DFT results

rev-vdW-DF2//r2SCAN+rVV10 run on F-terminated m-HfO2(-111) (18.3 F nm⁻²), reaction Hf(acac)2* + 2 F* → Hf vacancy + HfF2(acac)2(g) at a top Hf atom (originally bonded to 6 F; already out on the surface, 6.3 Å from its lattice site), rebuilt surface structure, A_cell = 1.31 nm² (remark: not checked against measurements; the surface has many rebuilt forms, and lower ones may exist; the surface is metastable, as it has a lower form) finished: desorption energy of the etch product = 3.01 eV